clean RuAl(110) surface, surface Ru atom (bonded to H, 6 Al and 4 Ru, and to C of the adsorbate; 0.1 Å above the adsorbate-free surface's top heavy atom) beside reacted SiHMe3 (split into C2H6Si (on Ru), H (on Ru) and CH3 (on Ru)), coverage = 1.00/nm2 by r²SCAN ΔSCF on r²SCAN+rVV10 geometries (remark: its lab check passed, but had no case like this; its calibration, in a metal, may not carry over; other products may be lower) -> binding energy of the Ru 3d5/2 photoemission line (zero at the Fermi level, calibrated using one measured line) 278.80 eV